transition-state theory on optB88-vdW//r²SCAN+rVV10 gives the reaction [C2F3O2]* + HfCp(NMe2)3 → NMe2* + [C2F3O2]Hf(C5H5)(NMe2)2* (HfCp(NMe2)3 = (cyclopentadienyl)tris(dimethylamido)hafnium) at a full inhibitor layer of CF3COOH (bound by CF3COOH → C2O2F3* + ½ H2; 6.1 per nm²) on clean Cu(111) (lateral cell area 1.48 nm², under 10 Pa of gas) (remark: not checked against measurements; a surface atom is drawn up, over an unknown barrier; an unconfirmed saddle; its electronic state is in doubt; with estimated vibrations) a log10 of the reverse rate constant in s⁻¹ at 250 °C of 6.7.
a mean-field microkinetic model on r²SCAN+rVV10//rev-vdW-DF2 (worse than guessing on published processes) gives the MoOF4/HCOOH thermal ALD process for Mo on Mo(110) (doses: 10 Pa for 2 s then 100 Pa for 10 s, with 5 s purges) (remark: this model missed its lab check; saturation is unsure, as dense layers rebuild the surface; no growth of Mo, with solid C favoured; that may be false, as this functional puts deposition too far uphill) a net Mo growth per cycle at 200 °C of 0.00 atoms/nm² and a net Mo growth per cycle at 300 °C of 0.00 atoms/nm².
transition-state theory on HSE06-D3(BJ)//r²SCAN+rVV10 predicts that the reaction OH* + MeSH → SMe* + H2O (MeSH = methanethiol) on OH-terminated amorphous HfO2 (6.7 OH nm⁻²) (lateral cell area 1.19 nm², under 10 Pa of gas) (remark: not checked against measurements; one patch of a glass that a learned potential made; the product isn't quite the equation's; with estimated vibrations) has an EA (Arrhenius) for volatile product desorption at 250 °C of 0.46 eV and a log10 of the desorption rate constant of the gaseous product in s⁻¹ at 250 °C of 12.5.
HSE06 predicts that H_i in a-In-Zn-O (In:Zn = 1:5) (150-atom model no. 3, EF = E_CBM, chemical potential from ½H2) (remark: a learned potential made the glass; not checked against measurements) has an E_form (q = +1, most stable site) of -1.13 eV and a formation energy at the energetically preferred site for net charge -1, taking only the hydride form for the -1 state of 0.23 eV.
ωB97M-V//r²SCAN+rVV10 predicts that H2 adsorbed on hydroxylated bixbyite In2O3(111), with 3.4 bridging OH per nm² (coverage 0.56 per nm², intact) (remark: not checked against measurements) has an adsorption energy (negative if bound) of -0.12 eV.
r²SCAN+rVV10 with PBEsol's Born charges and ε∞ predicts that anatase TiO2 with 2 Te for Ti in 8 formula units (one quasi-random cell, stress-free, space group P-1, the ideal anatase cell's axes a ≤ b, single domain at 0 K and fixed strain) (remark: this method missed its lab check) has a smallest principal static dielectric constant εs,min of 23.8, an intermediate principal static dielectric constant of 24.7 and a largest eigenvalue of the static dielectric tensor of 67.6.
HISS predicts that N_O in a-InGaZnO4 (O site with Zn–O = 1.96 Å and In–O = 2.03, 2.08 Å before defect formation, EF = E_CBM, chemical potentials from ½N2 and ½O2) (remark: a learned potential made the glass; not checked against measurements, and a related check on crystals missed; one site in one model) has a defect formation energy, q = +1 of 6.50 eV and a defect formation energy, q = -1 of 4.04 eV.
r²SCAN+rVV10 gives polar orthorhombic Hf0.5Zr0.5O2 (space group 29) with cation-site Er at 6.25% and compensating O vacancies on 1.56% of the O sublattice ((001) film, in-plane biaxial strain -2%, a single quasi-random Hf15Zr15Er2O63 configuration) a calculated density of 8.489 g cm⁻³ and an effective polar phonon wavenumber of 320 cm-1.
transition-state theory on CCSD(T)//PBE0-D3(BJ) with Lindemann falloff gives the gas-phase reaction Si2H6 → SiH3SiH + H2 (remark: the same calculation in ωB97M-V missed its lab check on main-group rates; the saddle lies below the separated products) a log10(k_uni/s⁻¹) at 300 °C, 100 Pa N2 buffer gas of -5.6.
transition-state theory on ωB97M-V//r²SCAN+rVV10 gives the reaction SiH4 → SiH3* + H* (opening one of the surface's Si-Si bonds) on H-terminated Si(100)-(2×1), one H per surface dimer atom (lateral cell area 1.18 nm², under 10 Pa of gas) (remark: r2SCAN+rVV10 missed its lab check on sticking probabilities) a log10 of the net rate per site in s⁻¹ at 150 °C, ignoring competing reactions of -24.2, a log10 of the net rate per site in s⁻¹ at 250 °C, ignoring competing reactions of -19.1, a log10 of the net rate per site in s⁻¹ at 350 °C, ignoring competing reactions of -15.6 and a log10 of the net rate per site in s⁻¹ at 450 °C, ignoring competing reactions of -13.0.
ωB97M-V/SMD//B3LYP-D4 predicts that Si–N bond rupture upon NH3 attack on the silicon nitride model compound Si(OH)3-NHSiH3 in aqueous media (associative pathway, 3 additional explicit waters, etchant concentration 1 mol/L) (remark: this method missed its lab check) has a Gibbs free energy of association of the separated reactants into the reactant complex at 25 °C of 12.8 kJ mol⁻¹, a G_rel of the Si–O bond-forming, H-transfer transition state TS1 (25 °C, zero at separated reactants) of 60.0 kJ mol⁻¹, a ΔG(INT1, adduct) at 25 °C relative to separated reactants of 53.0 kJ mol⁻¹, a Gibbs free energy of the second transition state (H transfer) relative to the separated reactants at 25 °C of 63.5 kJ mol⁻¹, a free energy of intermediate 2 (an adduct) with respect to the isolated reactants at 25 °C of 31.3 kJ mol⁻¹ and a ΔG(TS3, Si–N formation) vs. separated reactants at 25 °C of 80.8 kJ mol⁻¹.
r²SCAN predicts that the bcc Mo(110) / 1 atomic plane of bcc Ta(110) / bcc Mo(110) junction (bottom-to-top order, ≤3.1% strain, close-packed directions aligned) (remark: an idealized interface) has a Ta–Mo interlayer distance (Mo on top) of 2.28 Å and a d_min(Ta–Mo) at the top Ta/Mo interface of 2.79 Å.